First-principles data

Ca<sub>4</sub>TiO<sub>5</sub> (No. 148) was studied in r2SCAN+U, where its largest site-resolved magnetic moment equals 0.93 μ_B, its net magnetization equals 0.00 T and its E(lowest non-FM order) − E(FM) equals -106 meV per magnetic atom. Within r2SCAN+rVV10, Be<sub>2</sub>(NO<sub>3</sub>)<sub>3</sub>F (No. 5) is found to have a net spin moment of 0.0 Bohr magnetons per atom. FeGa<sub>3</sub>O<sub>6</sub> (No. 187) was studied in PBE0, where its enthalpy of formation equals -1.8 eV per atom. LaAuSn (No. 186) (reaction: uptake_N2) was studied in the RPA on a reaction (on r2SCAN's orbitals), where its −ΔE<sub>RPA</sub> for N<sub>2</sub> uptake equals 0.96 eV per molecule.